Simulation summary

formula; space group; system; method; calculated band gap [eV]; experiment
Cs₂SrCaAs₂; P4̄m2; -; HISS; 2.12; -
Hf₃TaRh₂; P4/mmm; -; HSE06; 0.00; -
In2GaAlP4; Pm; -3% uniaxial strain along [010], other dimensions held; GLLB-SC; 1.74; unstrained Al0.25Ga0.25In0.5P (alloy, F-43m): band gap = 2.25 eV (disordered alloy, at direct-indirect crossover composition)
Li₃SeO₄F; P4̄3m; -; B3PW91; 6.55; -
Au₃PSe₄; I4̄2m; -; PBE0; 0.45; -
YSI; R3̄m; -; optB88-vdW; 2.30; -
Ca₄LaYN₄; P2/m; -; HSE12s; 0.00; -
H4NF; P-43m; +4.5% shear strain between [110] and [001]; PBEsol; 6.61; -